C<sub>6</sub>H<sub>12</sub>Br<sub>2</sub>N<sub>4</sub>NiO<sub>2</sub> [P2<sub>1</sub>/c] was studied in r2SCAN+rVV10, where its elastic constant (C44) equals 7.2 GPa, its elastic constant (C55) equals 5.9 GPa, its elastic constant (C66) equals 8.0 GPa, its elastic constant (C15) equals 0.9 GPa, its elastic constant (C25) equals 0.3 GPa and its elastic constant (C35) equals -0.7 GPa.
ordered Sr<sub>0.5</sub>Ca<sub>0.5</sub>Pd<sub>2</sub>Sn [P-6m2] was studied in DFT-r2SCAN, where its electrons per atom (filled shells, Pd 4d) equals 9.5, its band centre from the Fermi level (filled shells, Pd 4d) equals -3.00 eV, its electrons per atom (filled shells, Sn 5s) equals 1.5, its band centre from the Fermi level (filled shells, Sn 5s) equals -7.75 eV, its electrons per atom (filled shells, Sn 5p) equals 3.1 and its band centre from the Fermi level (filled shells, Sn 5p) equals -2.84 eV.
TaAuAl [P4/nmm] was studied in DFT-r2SCAN, where its mean Bader charge (Ta) equals 0.07 e, its mean Bader charge (Au) equals -1.37 e and its mean Bader charge (Al) equals 1.30 e.
Within DFT-r2SCAN, Na<sub>3</sub>Pd<sub>5</sub>F<sub>12</sub> [C2/m] is found to have a states at the Fermi level per eV per atom of its element (Pd 4d) of 0.29 and a states at the Fermi level per eV per atom of its element (F 2p) of 0.022.
BaCa<sub>2</sub>CdCl<sub>8</sub> [P2/m] was studied in r2SCAN+rVV10 shifted to the HSE06 gap, where its onset of direct absorption at 1 per μm equals 5.69 eV, its calculated onset above band gap equals 0.15 eV, its onset of direct absorption at 10 per μm equals 6.18 eV, its direct absorption at 589 nm equals 0.00 per μm and its efficiency of an ideal solar cell 0.5 μm thick by direct absorption equals 0.0 %.
silver thorium fluoride (Ag2ThF6) [Immm, orthorhombic] was studied in DFT-r2SCAN, where its mean Bader charge (Ag) equals 0.82 e, its mean Bader charge (Th) equals 3.02 e and its mean Bader charge (F) equals -0.78 e.
Li4Pd2TlGe [P-4m2] was studied in DFT-r2SCAN, where its states at Fermi level with spin-orbit coupling equals 0.34 per eV per atom.
ScVGe [P4/nmm] was studied in DFT-r2SCAN, where its mean interband ε2 from 800 to 2500 nm equals 23.
NaSbP<sub>2</sub>S<sub>6</sub> [P2<sub>1</sub>] was studied in DFT-r2SCAN, where its elastic constant (C46) equals 1.6 GPa.
Y<sub>2</sub>CoIr<sub>2</sub> [Immm] was studied in DFT-r2SCAN, where its states at Fermi level with spin-orbit coupling equals 0.64 per eV per atom and its cohesive energy with spin-orbit coupling equals 5.78 eV/atom.
CaVO3 [C2/c] was studied in r2SCAN+U, where its electrons per atom (filled shells, V 3d) equals 3.0, its band centre from the valence band top (filled shells, V 3d) equals -3.83 eV, its electrons per atom (filled shells, O 2p) equals 5.1 and its band centre from the valence band top (filled shells, O 2p) equals -3.75 eV.
C<sub>22</sub>H<sub>28</sub>Br<sub>2</sub>N<sub>4</sub>O<sub>2</sub>PtS<sub>2</sub> [P-1] was studied in r2SCAN+rVV10 shifted to the HSE06 gap, where its refractive index at 589 nm (at 33° from a) equals 1.68, its refractive index at 589 nm (at 53° from b) equals 2.01 and its refractive index at 589 nm (at 19° from c) equals 2.07.
La5PtZn2 [Pbam] was studied in DFT-r2SCAN, where its electrons per atom (filled shells, La 5d) equals 2.4, its band centre from the Fermi level (filled shells, La 5d) equals -1.57 eV, its electrons per atom (filled shells, La 4f) equals 0.2, its band centre from the Fermi level (filled shells, La 4f) equals -1.38 eV, its electrons per atom (filled shells, Pt 5d) equals 8.8 and its band centre from the Fermi level (filled shells, Pt 5d) equals -3.69 eV.
Cu2MgSiSe2S2 [Fmm2] was studied in DFT-r2SCAN, where its field gradient Vzz (S) equals 10.3 ×10²¹ V/m², its field gradient's asymmetry (S) equals 0.36, its quadrupole coupling size (S) equals 17.4 MHz and its highest NQR line (S) equals 8.86 MHz.
Ca<sub>3</sub>FeAlZr<sub>2</sub>SiO<sub>12</sub> [I-42d] was studied in r2SCAN+U, where its electron density of states mass equals 19 m_e, its effective density of conduction states at 300 K equals 2.1e+21 per cm³, its distance to the next conduction band of its spin equals 0.00 eV, its hole mass equals 8.7 m_e, its hole density of states mass equals 7.5 m_e and its effective density of valence states at 300 K equals 5.2e+20 per cm³.
CaSc<sub>3</sub>Pt<sub>4</sub> [P4/mmm] was studied in DFT-r2SCAN, where its absorption of a small sphere in water (400 to 700 nm) equals 35 μm²/μm³ and its absorption of a small sphere in water (700 to 1350 nm) equals 5.0 μm²/μm³.
Within r2SCAN+rVV10, Li<sub>2</sub>TeO<sub>3</sub> (lithium tellurite) [C2/c] is found to have an electron mass within layers of 1.4 m_e, an electron density of states mass of 3.8 m_e, an effective density of conduction states at 300 K of 1.9e+20 per cm³, a distance to the next conduction band of 0.32 eV, a hole mass of 4.5 m_e and a hole mass within layers of 4.5 m_e.
Cs<sub>3</sub>RhO<sub>3</sub> [Cmcm] was studied in r2SCAN+rVV10, where its electrons per atom (filled shells, Cs 5p) equals 5.9, its band centre from the valence band top (filled shells, Cs 5p) equals -9.30 eV, its electrons per atom (filled shells, Rh 4d) equals 7.4, its band centre from the valence band top (filled shells, Rh 4d) equals -3.05 eV, its electrons per atom (filled shells, O 2p) equals 5.0 and its band centre from the valence band top (filled shells, O 2p) equals -3.71 eV.
Within r2SCAN+rVV10, CsAg<sub>3</sub>SeS [P3m1] is found to have a formation energy of -0.48 eV per atom.
Within DFT-r2SCAN, HfZrNi<sub>10</sub> [Pmmm] is found to have a net spin moment (with spin-orbit coupling) of 3.14 μB per formula unit.
In<sub>2</sub>TiCl<sub>5</sub> [Cm] was studied in r2SCAN+U+rVV10 shifted to the HSE06 gap, where its calculated onset above band gap equals 0.20 eV, its onset of direct absorption at 10 per μm equals 3.56 eV, its direct absorption at 589 nm equals 0.00 per μm and its efficiency of an ideal solar cell 0.5 μm thick by direct absorption equals 5.1 %.
Within r2SCAN+U, FeScTeO<sub>6</sub> [P4<sub>2</sub>nm] is found to have a shear modulus of 96.4 GPa, a Young's modulus of 248 GPa, a Poisson ratio of 0.29, a density of 5.29 g/cm³, a hydrostatic bulk modulus of 192 GPa and a universal anisotropy index of 1.1.
Within DFT-r2SCAN, PdPt<sub>7</sub>Ge<sub>2</sub>Bi<sub>2</sub> [I4/mmm] is found to have a colour CIELAB (L*) of 85, a colour CIELAB (a*) of 0.00, a colour CIELAB (b*) of 4 and a colour CIELAB (C*) of 4.
Within DFT-r2SCAN, Zr<sub>5</sub>S<sub>4</sub> [I4/m] is found to have a width of hyperbolic range of 0.00 eV and a mean interband ε2 from 800 to 2500 nm of 31.
Li2AsHS4 [Pmn21] was studied in DFT-r2SCAN, where its formation energy equals -0.63 eV per atom.
Within DFT-r2SCAN, Co<sub>2</sub>TiSn [P6<sub>3</sub>/mmc] is found to have a field gradient Vzz (Co) of 0.44 ×10²¹ V/m², a field gradient's asymmetry (Co) of 0.00, a quadrupole coupling size (Co) of 4.49 MHz, a highest NQR line (Co) of 0.962 MHz, a field gradient Vzz (Ti) of 7.44 ×10²¹ V/m² and a field gradient's asymmetry (Ti) of 0.00.
Within r2SCAN+U, Mn<sub>2</sub>ZrF<sub>8</sub> [I-4] is found to have a mean Bader basin volume (Mn) of 10.1 Å³, a mean Bader basin volume (Zr) of 9.3 Å³ and a mean Bader basin volume (F) of 13.3 Å³.
Within DFT-r2SCAN, Y<sub>2</sub>NiIr<sub>4</sub>Ge<sub>3</sub> [P-4m2] is found to have a states at Fermi level with spin-orbit coupling of 0.53 per eV per atom.
Within DFT-r2SCAN, Pb<sub>3</sub>(B<sub>3</sub>O<sub>7</sub>)(NO<sub>3</sub>) [Pnma] is found to have a hole mass (along c) of 4.0 m_e, a hole mass (along b) of 9.1 m_e and a hole mass (along a) of 18 m_e.
YbPt3Ga2 [P6/mmm] was studied in DFT-r2SCAN, where its states at the Fermi level per eV per atom of its element (Yb 5d) equals 0.19, its states at the Fermi level per eV per atom of its element (Yb 4f) equals 1.26, its states at the Fermi level per eV per atom of its element (Pt 5d) equals 0.16, its states at the Fermi level per eV per atom of its element (Ga 4s) equals 0.036 and its states at the Fermi level per eV per atom of its element (Ga 4p) equals 0.27.
triple perovskite barium cobalt niobate was studied in r2SCAN+U, where its nearest neighbours (Nb–O) equals 1.92 Å, its nearest neighbours (Co–O) equals 2.13 Å and its nearest neighbours (Ba–O) equals 2.88 Å.
Within DFT-r2SCAN, Ti<sub>6</sub>PdBi [Pm-3] (remark: metallic, and in good metals electrons carry most of the heat) is found to have a bulk over shear modulus of 1.84, a longitudinal sound speed of 5.29 km/s, a transverse sound speed of 2.97 km/s, a mean sound speed of 3.31 km/s, a Debye temperature of 381 K and a minimum lattice thermal conductivity of 0.94 W/(m K).